Computed values

crystal & system & method & remark & mean F-Ta ICOHP (added F bonded to 1 Ta) [eV] & mean F-Ta bond order ICOBI (added F bonded to 1 Ta) \\
\hline
clean (100) surface of cubic TaN after uptake of 2.6 F atoms/nm² & 0.77 nm² surface cell & r²SCAN+rVV10 & from a provisional projection; the starting surface has a lower form & -6.43 & 0.71 \\